H-terminated Si₀.₅Ge₀.₅(100)-(2×1) with one H per dimer atom, reaction Si-H* + Hf(NEtMe)4 → Si-Hf(NEtMe)3* + HNEtMe (ligand exchange on a hydrogen-ended surface), surface cell area 1.22 nm²; RPBE//r²SCAN+rVV10 (remark: not checked against measurements; one random arrangement of the alloy); adsorption energy before reaction (negative if bound) 0.59 eV; reaction energy (from the separated reactants to the separated products) 0.70 eV; reaction energy (from the separated reactants to the separated products, at the best site found) 0.53 eV; reaction energy (from the separated reactants to the adsorbed products, before desorption) 1.68 eV; desorption energy of the gaseous product -0.97 eV
Ti in place of one Rh atom in the top plane of the Rh(110) surface; r²SCAN+rVV10 on rescaled rev-vdW-DF2 geometries (remark: the same calculation in rev-vdW-DF2 missed its lab check on pure metals); substitution energy (Ti taken from solid Ti, Rh returned to solid Rh) -2.62 eV; segregation energy (from the like site 5.2 Å deep, negative if this site is favored) 0.03 eV
Pca2_1 HfO₂:(La,Sc) with 3.12% La and 3.12% Sc on the cation sublattice and 1.56% charge-compensating V_O on the O sublattice, unstressed, one Hf₃₀LaScO₆₃ SQS, uniform polarization inversion, SA-type oxygen displacement across the cation planes, Pbcm structure on the path; GGA-PBEsol (remark: not checked against measurements); switching barrier 157.6 meV per formula unit; energy of the reversed state relative to the start, with the dopants left in place -2.2 meV per formula unit; spontaneous polarization (half the charge switched along c) 66.4 μC/cm²
amorphous Al₂O₃ with 7.2×10¹⁴ OH/cm², reaction O-H* + AlMe2(OiPr) → O-AlMe(OiPr)* + CH4 (AlMe2(OiPr) = isopropoxodimethylaluminium) at a full inhibitor layer of aniline (bound by aniline + OH* → C6H6N* + H2O; 4.5 per nm²), less one molecule per cell,, 10 Pa gas pressure, 1.11 nm² cell; transition-state theory on HSE06-D3(BJ)//r²SCAN+rVV10 (remark: not checked against measurements; an unconfirmed saddle; one patch of a glass that a learned potential made; other bonds change too; the slab has a lower form; with estimated vibrations); log10 of the net rate per site in s⁻¹, ignoring competing reactions (150 °C) -1.8; log10 of the net rate per site in s⁻¹, ignoring competing reactions (250 °C) -2.7; log10 of the net rate per site in s⁻¹, ignoring competing reactions (350 °C) -3.3